{"compound": "Sn6Ge7Pb3", "space_group": "Pm, No. 6", "method": "r2SCAN", "lattice parameter a [angstrom]": 7.647, "b lattice parameter [angstrom]": 4.398, "unit-cell edge length c [angstrom]": 14.63, "theoretical density [g/cc]": 6.218, "mean NN distance [angstrom]": 2.644, "∠(a, c) of the conventional cell [°]": 90.25}
{"compound": "SrSiV2O8", "space_group": "P-3m1, No. 164", "method": "r2SCAN", "theoretical density [g/cc]": 3.575, "mean NN distance [angstrom]": 1.781, "unit-cell edge length c [angstrom]": 6.609, "average Si-site bond length (6 nearest neighbors) [angstrom]": 1.764}
{"compound": "Ag2AuCu5", "space_group": "Amm2", "method": "PBEsol", "volume [Å³/atom]": 13.4}
{"compound": "CaAgSe2", "space_group": "P4/mmm, No. 123", "method": "TPSS", "E_f [eV per atom]": -1.00}
{"compound": "FeNi2Al4", "space_group": "I4/mmm, No. 139", "method": "r2SCAN-L", "volume [Å³/atom]": 13.2}
{"compound": "BaPbGa4O8", "space_group": "Pm, No. 6", "method": "r2SCAN", "volume [Å³/atom]": 15.6}
{"compound": "BaMnAs", "space_group": "P4/nmm, No. 129", "system": "on the lattice of BaMnP", "method": "PBEsol", "net magnetic moment μ [Bohr magnetons per atom]": 0.60}
{"compound": "BaTiIrGa", "space_group": "F-43m, No. 216", "method": "PET-OMAD-S (machine-learned potential)", "remark": "without LO-TO splitting", "ω_max(Γ) [cm^-1]": 180}
{"compound": "SiC", "space_group": "P3m1", "system": "-1% biaxial strain in the (11-20) plane", "method": "PBEsol", "strain perpendicular to the (11-20) plane [%]": 0.356}
{"compound": "WSeS", "space_group": "C2/m, No. 12", "method": "GFN1-xTB (tight binding)", "remark": "doubtful: it relaxed to a cell whose proportions differ from the given one's by over 8%", "energy relative to the C2/m ordering with 65% unlike pairs [meV/atom]": 25.43}
{"compound": "CrOCl", "system": "two-dimensional crystal, +0.5% uniaxial strain in its plane, at right angles to a shortest lattice vector", "method": "PBEsol+U", "net magnetic moment μ [Bohr magnetons per atom]": 1.00}
{"compound": "V2TeSe6", "space_group": "P-31m, No. 162", "system": "on the lattice of Sn2TeSe6", "method": "r2SCAN+D3(BJ)", "mean NN distance [angstrom]": 2.597, "average V-site bond length (6 nearest neighbors) [angstrom]": 2.577}